Simulation summary

r²SCAN+rVV10, harmonic run on Bi2OS2 [No. 129] finished: r2SCAN-calculated lowest optical vibrational frequency at Γ (minus sign for imaginary modes) = 25 1/cm, highest zone-centre mode frequency from r²SCAN, neglecting LO–TO splitting = 483 1/cm, min. cell-doubling phonon freq. (r2SCAN, imaginary as negative) = 13 1/cm, frequency of the most unstable phonon mode from r2SCAN (negative, or 0 if all modes are stable) = 0 1/cm, maximum phonon frequency (r2SCAN) = 513 1/cm, ⟨ωph⟩ (r2SCAN) = 181 1/cm
r2SCAN meta-GGA run on Ti5CN4 [No. 166], (10-110) surface finished: NH3 adsorption energy ΔE_ads in the molecular state from r2SCAN = -0.70 eV
r2SCAN meta-GGA run on Rb8Na16Sb8Se31S [No. 8], (110) surface (remark: may be polar) finished: E_surf = 0.35 J m⁻²
r²SCAN+U run on CuNiPdO4 [No. 74] finished: formation energy from the elements = -0.82 eV/atom